an added Rh atom in a-W₃₉Si₂₃N₃₈ (seeded in the largest open-volume sites and relaxed, site-averaged) was studied in PBEsol on r2SCAN geometries (remark: the same calculation in r2SCAN missed its lab check; a learned potential made the glass; an estimate, as the glass settled further at some sites; the glass settled further at some sites; single hops understate the barrier to diffusion), where its saddle-point solution energy of the lowest-barrier hop vs. bulk Rh equals 1.22 eV. Within PBEsol on r2SCAN geometries, an extra Bi atom in amorphous Ru50Ta50 (relaxed from the largest voids, mean over sites) (remark: not checked against measurements; a learned potential made the glass; some hops don't start from their lowest state) is found to have a saddle-point solution energy of the lowest-barrier hop vs. bulk Bi of 3.25 eV. Within RPBE on r2SCAN geometries, amorphous TiN with one added V atom (seeded in the largest open-volume sites and relaxed, site-averaged) (remark: the same calculation in r2SCAN missed its lab check; a learned potential made the glass; the electronic state varies in some hops; an estimate, as the glass settled further at some sites; single hops understate the barrier to diffusion) is found to have a saddle-point solution energy of the lowest-barrier hop vs. bulk V of 1.76 eV. Within RPBE on r2SCAN geometries, an added Li atom in a-Ru₅₀Ti₅₀ (seeded in the largest open-volume sites and relaxed, site-averaged) (remark: not checked against measurements; a learned potential made the glass; some hops don't start from their lowest state) is found to have a saddle-point solution energy of the lowest-barrier hop vs. bulk Li of 1.31 eV. an added Li atom in a-Ir₄₅Ta₅₅ (seeded in the largest open-volume sites and relaxed, site-averaged) was studied in PBEsol on r2SCAN geometries (remark: not checked against measurements; a learned potential made the glass; some hops end in hardly any well), where its saddle-point solution energy of the lowest-barrier hop vs. bulk Li equals 1.68 eV. an extra In atom in amorphous W2C (relaxed from the largest voids, mean over sites) was studied in RPBE on r2SCAN geometries (remark: the same calculation in r2SCAN missed its lab check; a learned potential made the glass; an estimate, as the glass settled further at some sites; single hops understate the barrier to diffusion), where its saddle-point solution energy of the lowest-barrier hop vs. bulk In equals 4.78 eV. Within r2SCAN meta-GGA, an added Be atom in a-Ru₅₀Zr₅₀ (seeded in the largest open-volume sites and relaxed, site-averaged) (remark: not checked against measurements; a learned potential made the glass; some hops end in hardly any well) is found to have a saddle-point solution energy of the lowest-barrier hop vs. bulk Be of 0.56 eV. Within r2SCAN meta-GGA, an extra Ga atom in amorphous TaN (relaxed from the largest voids, mean over sites) (remark: this method missed its lab check; a learned potential made the glass; the glass settled further at some sites; an estimate, as the glass settled further at some sites; single hops understate the barrier to diffusion) is found to have a saddle-point solution energy of the lowest-barrier hop vs. bulk Ga of 3.08 eV.